w-AlN, $\mathrm{Hf_{Al}}$–$\mathrm{Ga_{Al}}$, charge 0, spin 1/2, about C1 symmetry, nucleus: Al with 4 N at 1.90 to 1.92 Å, 2.97 Å from the atom with the most spin by PBEsol on HSE06 geometries (remark: the isotropic part lacks core polarization) → ²⁷Al isotropic hyperfine coupling constant 22.0 MHz, ²⁷Al dipolar hyperfine coupling b (A$_{∥}$ = a$_{iso}$ + 2b) 7.08 MHz
α-Al$_{2}$O$_{3}$ in No. 167, $\mathrm{Ge_{Al}}$–$\mathrm{Cl_{O}}$, charge -1, spin 1/2, about C1 symmetry, nucleus: Al with 6 O at 1.87 to 2.06 Å, 2.82 Å from the atom with the most spin by r2SCAN on HSE06 geometries (remark: the isotropic part lacks core polarization) → ²⁷Al isotropic hyperfine coupling constant 47.6 MHz, ²⁷Al dipolar hyperfine coupling b (A$_{∥}$ = a$_{iso}$ + 2b) 5.74 MHz